DFT results

Ca2MgCu4Si3 (P-4m2), Sb substituting for Si (4-fold site), 1 in 12 by GGA-PBEsol → density of states within about 0.4 eV of the Fermi level 0.389 states/eV per atom
monoclinic Al<sub>2</sub>FeLiO<sub>6</sub> (C2/m, no. 12), manganese substitutional on iron, 1 in 5 by N12 (remark: not the ground state; doubtful: it includes the strain energy of another functional's geometry) → substitution energy -1.1 eV